Simulation summary

Task: estimate the rev-vdW-DF2 result for Rh2Au2CTe in P4mm.
Answer: formation energy 0.65 eV per atom

Task: estimate the PBE+D3(BJ) result for indium gallium phosphide (InGaP2) in P3m1.
Answer: formation energy -0.29 eV per atom

Task: estimate the DFT-PBEsol result for delta-titanium(II) hydride.
Answer: formation energy -0.59 eV per atom
In experiments on it, the formation enthalpy is -144 kJ/mol (cubic, 298 K).

Q: What does DFT (LDA) give for W4S5Se3 in Cm (Cm order with 45% unlike pairs) (remark: doubtful: it includes the strain energy of another functional's geometry)?
A: The formation energy is -0.87 eV per atom.